CrMoO<sub>6</sub> (chromium molybdenum oxide) in No. 74 (at 4.5 GPa) was studied in rSCAN, where its calculated band gap equals 0.0 eV.

Within PET-OMAD-S (machine-learned potential), a 2D form of ZrSnTe<sub>4</sub> (zirconium tin telluride) (+0.8% uniaxial strain along a shortest lattice vector) is found to have an energy relative to the unstrained cell of 0.324 meV/atom and a uniaxial stress, positive in tension of 0.254 N/m.

Within GGA-PBE, the Au-Ag-In compound AuAg<sub>9</sub>In<sub>2</sub> in No. 65 (+1.2% biaxial strain in the (001) plane) is found to have a density of states within about 0.4 eV of the Fermi level of 0.298 states/eV per atom and a mean in-plane stress, positive in tension of 0.562 GPa.

Within GGA-PBEsol, Hf2Ti2NbN5 in Cm (+2% uniaxial strain along [001]) is found to have a longest distance from N to its first shell of neighbours of 2.328 Å and a mean transverse strain of -0.413 %.

Within GGA-PBEsol, a 2D form of WMoS<sub>4</sub> (tungsten molybdenum sulfide) is found to have a work function of 5.7 eV.

Al<sub>5</sub>P<sub>3</sub>As<sub>2</sub> in No. 160 was studied in TPSS, where its hole mass (harmonic mean over directions) equals 0.366 m_e.

Ru2AlO4 in Fd-3m was studied in GGA-PBE (remark: doubtful: it includes the strain energy of another functional's geometry), where its formation energy equals -1.2 eV per atom.

Within GGA-PBEsol, Hg<sub>4</sub>S<sub>2</sub>SeTe in No. 1 (P1 order with 58% unlike pairs) is found to have an energy relative to the Cm order with 46% unlike pairs of -7.555 meV/atom.

CrSi2 in P6422 (+2.4% uniaxial strain along [0001], other dimensions held) was studied in DFT-LDA, where its hole mass (harmonic mean over directions) equals 1.059 m_e, its energy relative to the unstrained cell equals 8.479 meV/atom and its uniaxial stress, positive in tension equals 9.722 GPa. Experimentally, unstrained CrSi2 (C40, P6222) has a hole mass of 5 m_e (density-of-states, approximate).

Within GGA-PBE, InNdLi2 in Fm-3m, cubic (remark: not the ground state) is found to have a largest spin moment on one atom of 3.178 μB.

Hf<sub>2</sub>Zr<sub>3</sub>O<sub>10</sub> (hafnium zirconium oxide) in No. 166 (-2% uniaxial strain along [0001]) was studied in GGA-PBE, where its hole mass (harmonic mean over directions) equals 0.718 m_e, its energy relative to the unstrained cell equals 2.620 meV/atom and its uniaxial stress, positive in tension equals -3.669 GPa.

the Co-Cu-Al compound CoCu<sub>2</sub>Al in No. 71 (+0.75% biaxial strain in the (001) plane) was studied in GGA-PBEsol, where its lattice constant a equals 2.806 Å, its lattice constant b equals 4.022 Å, its lattice constant c equals 8.259 Å, its density equals 7.591 g/cm³, its mean distance to the nearest neighbour equals 2.452 Å and its shortest distance from Cu to its first shell of neighbours equals 2.452 Å.

K<sub>2</sub>Ni<sub>2</sub>Si<sub>2</sub>O<sub>7</sub> in No. 162 was studied in r²SCAN, where its largest spin moment on one atom equals 1.710 μB.

Within SCAN, In<sub>3</sub>AlGa<sub>2</sub>As<sub>6</sub> (indium aluminum gallium arsenide) in No. 157 is found to have a formation energy of -0.3 eV per atom.

HfSiC2 in P63mc was studied in SevenNet-l3i5 (machine-learned potential), where its shear modulus (Hill average) equals 53.59 GPa, its Young's modulus (Hill average) equals 145.0 GPa, its elastic constant C11 equals 269.7 GPa, its elastic constant C12 equals 119.4 GPa, its elastic constant C13 equals 107.8 GPa and its elastic constant C33 equals 268.9 GPa.

Within GGA-PBE, TiVSi4 in F222 (+2% biaxial strain in the (100) plane, other dimensions held) is found to have a density of states within about 0.2 eV of the Fermi level of 0.377 states/eV per atom, an energy relative to the unstrained cell of 13.49 meV/atom and a mean in-plane stress, positive in tension of 7.347 GPa.